First-principles data

Task: estimate the optB88-vdW//rev-vdW-DF2 result for the reaction Ir(acac)(CO)2* + H* → Ir(CO)2* + Hacac* on Ir(100) (Hacac: acetylacetone (enol), acac: acetylacetonate) (remark: the same calculation in rev-vdW-DF2 missed its lab check; the saddle is only one stage's, and another may be higher; DFT didn't follow the whole path).
Answer: activation energy E_a (reference: reactants adsorbed separately) 0.93 eV

Task: estimate the RPBE//rev-vdW-DF2 result for the reaction Rh(CH2CHCH2)(CO)2* + O* → Rh(CO)2* + CH2CHCH2O* on Rh(111) precovered with 7.9 O per nm² (1.01 nm² cell) (remark: the layer rearranges into a higher form than its reference, and a lower one may exist; the barrier may be too high, as the path starts above the reactants' lowest state; the search may have missed a lower arrangement of the layer; the barrier may be too low, as DFT didn't follow the whole path; DFT didn't follow the whole path).
Answer: activation energy E_a (reference: reactants adsorbed separately) 1.98 eV